Simulation summary

Within rev-vdW-DF2, NH2* dissociation to NH* + H* on the RuAl(110) surface exposing both Al and Ru is found to have a length of the breaking N-H bond in the transition state of 1.37 Å, a transition-state imaginary-mode wavenumber with immobile slab atoms, sign dropped of 1091 cm⁻¹, a Q_ads^TS (Bader, net) of -0.83 e and a zero-point vibrational energy correction to the forward reaction barrier of -0.18 eV.
the reaction N2H4* → NH2NH* + H* on Rh(111) precovered with 1.9 (Cp) per nm² (1.57 nm² cell) was studied in rev-vdW-DF2, where its length of the breaking N-H bond in the transition state equals 1.53 Å, its transition-state imaginary-mode wavenumber with immobile slab atoms, sign dropped equals 847 cm⁻¹, its Q_ads^TS (Bader, net) equals -0.06 e and its zero-point vibrational energy correction to the forward reaction barrier equals -0.22 eV.